{"formula": "anatase TiO2", "sg": "I41/amd", "case": "N on O's site, net spin 1 μB at charge +6 and 0 μB at charge +5, in a metastable form at charge +5", "xc": "DD-r2SCAN", "remark": "it has rearranged away from the named sites; one charge is never the lowest (negative U); an unsure charge correction; the host also self-traps holes; such values missed their lab check", "Eem for hole capture at q = +5 (vertical, if radiative) [eV]": 0.17, "vertical photoionisation energy for hole release from charge state +6 [eV]": 3.69}
{"formula": "fluorite CaF2", "case": "O on the F site (O_F), total magnetic moment 0 μB for q = +1 and 1 μB for q = 0", "xc": "HISS", "remark": "a lower electronic state was found; such values missed their lab check", "vertical luminescence energy for conduction-band electron capture, initial defect charge +1 [eV]": 1.62, "vertical photoionisation energy for hole release from charge state +1 [eV]": 8.98}
{"formula": "hexagonal La2O3", "case": "C on the O site (C_O), overall spin moment 1 μB when the defect charge is +3, 2 μB when it is +2, metastable arrangement when it is +3", "xc": "DFT-HSE06", "remark": "one charge is never the lowest (negative U); the host also self-traps holes; such energies were too low in their lab check", "Eem for hole capture at q = +2 (vertical, if radiative) [eV]": 0.80, "vertical photoionisation energy for hole release from charge state +3 [eV]": 3.16}
{"formula": "β-Ga2O3", "sg": "C2/m", "case": "Se on O's site, on the O site with 3 Ga neighbours at a mean 1.91 Å, net spin 0 μB at charge +2 and 1 μB at charge +1", "xc": "DD-r2SCAN", "remark": "a lower electronic state was found; one charge is never the lowest (negative U); such values missed their lab check", "vertical luminescence energy for conduction-band electron capture, initial defect charge +2 [eV]": 0.57}
{"formula": "ordered Hf0.5Zr0.5O2", "sg": "#7", "case": "pair made of the O vacancy and the O vacancy (V_O–V_O), O sites coordinated by 2 Hf + 2 Zr (mean bond 2.19 Å) and by 2 Hf + 2 Zr (mean bond 2.19 Å), magnetic moment 0 μB for q = 0 and 1 μB for q = -1, q = 0 in its metastable geometry", "xc": "DFT-HSE06", "remark": "one charge is never the lowest (negative U); the host also self-traps holes; such energies were too low in their lab check", "Eem for hole capture at q = -1 (vertical, if radiative) [eV]": 4.25}
{"formula": "c-In2O3", "case": "Ru on the In site (Ru_In), In site, CN = 6 (O), d_avg = 2.18 Å, M = 3 μB (q = +2), 2 μB (q = +1)", "xc": "DFT-r2SCAN", "remark": "such energies were too low in their lab check", "vertical luminescence energy for conduction-band electron capture, initial defect charge +2 [eV]": 0.10, "vertical electron photoionization energy of the defect in charge state +1 [eV]": 1.31}
{"formula": "rhombohedral LaAlO3", "sg": "R-3c", "case": "Cu on Al's site, net spin 1 μB at charge +1 and 2 μB at charge 0", "xc": "DFT-HSE06", "remark": "such energies were too low in their lab check", "vertical luminescence energy for conduction-band electron capture, initial defect charge +1 [eV]": 4.38, "vertical photoionisation energy for hole release from charge state +1 [eV]": 1.09}
{"formula": "4H-SiC", "sg": "#186", "case": "pair made of Ge on the Si site and the Si vacancy (Ge_Si–V_Si), h-site Si next to h-site Si, N↑ − N↓ equivalent to 3 μB with defect charge -1 and 2 μB with defect charge -2, not the ground-state form but a metastable one at charge -2", "xc": "DFT-HSE06", "remark": "the spin is unsure; the pair isn't bound at some charges; such energies were too low in their lab check", "vertical luminescence energy for conduction-band electron capture, initial defect charge -1 [eV]": 0.31, "vertical electron photoionization energy of the defect in charge state -2 [eV]": 1.00, "Eem for hole capture at q = -2 (vertical, if radiative) [eV]": 2.14, "vertical photoionisation energy for hole release from charge state -1 [eV]": 2.83}
{"formula": "monoclinic HfO2", "sg": "P21/c", "case": "N on O's site next to Ta on Hf's site, on the O site with 4 Hf neighbours at a mean 2.20 Å, net spin 1 μB at charge +1 and 0 μB at charge 0, in a metastable form at charge +1", "xc": "DFT-HSE06", "remark": "one charge is never the lowest (negative U); the host also self-traps holes; such energies were too low in their lab check", "Eem for hole capture at q = 0 (vertical, if radiative) [eV]": 0.07, "vertical photoionisation energy for hole release from charge state +1 [eV]": 2.51}
{"formula": "diamond-cubic Ge", "sg": "Fd-3m", "case": "Pd on Ge's site, net spin 1 μB at charge +1 and 0 μB at charge 0", "xc": "DFT-HSE06", "remark": "the spin is unsure; such energies were too low in their lab check", "vertical luminescence energy for conduction-band electron capture, initial defect charge +1 [eV]": 0.65, "vertical photoionisation energy for hole release from charge state +1 [eV]": 0.14}
{"formula": "wurtzite ZnO", "sg": "P63mc", "case": "As on Zn's site, net spin 1 μB at charge +2 and 0 μB at charge +1", "xc": "DD-r2SCAN", "remark": "one charge is never the lowest (negative U); such values missed their lab check", "vertical luminescence energy for conduction-band electron capture, initial defect charge +2 [eV]": 0.28, "vertical electron photoionization energy of the defect in charge state +1 [eV]": 3.18, "Eem for hole capture at q = +1 (vertical, if radiative) [eV]": 0.17, "vertical photoionisation energy for hole release from charge state +2 [eV]": 3.07}
{"formula": "wurtzite BeO", "sg": "P63mc", "case": "vacancy of Be, net spin 3 μB at charge +1 and 2 μB at charge 0", "xc": "DFT-r2SCAN", "remark": "such energies were too low in their lab check", "vertical luminescence energy for conduction-band electron capture, initial defect charge +1 [eV]": 7.43, "vertical photoionisation energy for hole release from charge state +1 [eV]": 1.13}
{"formula": "HfSiO4", "sg": "I41/amd", "case": "N on O's site, net spin 1 μB at charge +2 and 0 μB at charge +1, in a metastable form at charge +2", "xc": "DD-r2SCAN", "remark": "one charge is never the lowest (negative U); the same atoms are lower as another defect; the spin is unsure; such values missed their lab check", "vertical luminescence energy for conduction-band electron capture, initial defect charge +2 [eV]": 5.29, "vertical electron photoionization energy of the defect in charge state +1 [eV]": 8.33, "Eem for hole capture at q = +1 (vertical, if radiative) [eV]": 0.26, "vertical photoionisation energy for hole release from charge state +2 [eV]": 3.30}
{"formula": "ZB GaAs", "case": "pair made of Sn on the Ga site and the As vacancy (Sn_Ga–V_As), total magnetic moment 0 μB for q = +2 and 1 μB for q = +1", "xc": "DFT-HSE06", "remark": "one charge is never the lowest (negative U); such energies were too low in their lab check", "vertical luminescence energy for conduction-band electron capture, initial defect charge +2 [eV]": 0.17, "vertical electron photoionization energy of the defect in charge state +1 [eV]": 0.98, "Eem for hole capture at q = +1 (vertical, if radiative) [eV]": 0.36, "vertical photoionisation energy for hole release from charge state +2 [eV]": 1.18}
{"formula": "InGaZnO4", "sg": "P2/m", "case": "Li on Zn's site next to N on O's site, with its cations ordered, on the O site with 2 Ga + 2 Zn neighbours at a mean 2.03 Å, net spin 2 μB at charge +2 and 1 μB at charge +1, in a metastable form at charge +2", "xc": "HISS", "remark": "one charge is never the lowest (negative U); such values missed their lab check", "vertical luminescence energy for conduction-band electron capture, initial defect charge +2 [eV]": 0.89, "vertical photoionisation energy for hole release from charge state +2 [eV]": 3.16}
{"formula": "alpha-quartz SiO2", "sg": "#154", "case": "pair made of the Si vacancy and H at an interstitial site (V_Si–H_i), overall spin moment 1 μB when the defect charge is -2, 0 μB when it is -3, metastable arrangement when it is -2", "xc": "DD-r2SCAN", "remark": "one charge is never the lowest (negative U); an unsure charge correction; such values missed their lab check", "vertical luminescence energy for conduction-band electron capture, initial defect charge -2 [eV]": 2.95, "vertical electron photoionization energy of the defect in charge state -3 [eV]": 5.86, "Eem for hole capture at q = -3 (vertical, if radiative) [eV]": 4.72, "vertical photoionisation energy for hole release from charge state -2 [eV]": 7.63}